Calculated properties

At the evGW0 level, HfZr2O6 [P42/nmc] shows a calculated energy gap of 6.37 eV.
At the r2SCAN+rVV10 level, the YTeCl(001) surface [#59] shows an ionisation energy of 5.56 eV.
At the r2SCAN meta-GGA level, EuAuSi [#194] shows a volumetric mass density of 9.08 g/cm³, an energy relative to competing phases of 18 meV atom⁻¹, a cohesive energy Ec of 4.19 eV per atom and a total density of states (TDOS) at EF of 1.07 per eV per atom.
Measurements on LaTiO3 (orthorhombic perovskite, Pnma) find a band gap of 0.2 eV (Mott gap). According to PBEsol+DMFT at 600 K, paramagnetic, orthorhombic LaTiO3 [Pnma] (double counting: following, kelvin: 600) has a paramagnetic DMFT band gap of 0.2 eV, a largest PM-state long-lived site magnetic moment along one axis calculated with DMFT of 0.9 Bohr magnetons and a maximum DMFT instantaneous local moment √⟨m_z²⟩ of 1.32 Bohr magnetons.